According to r2SCAN+SOC, GaAl4PSb4 (R3m) (+1% biaxial strain in the (0001) plane) has a computed band gap of 0.29 eV.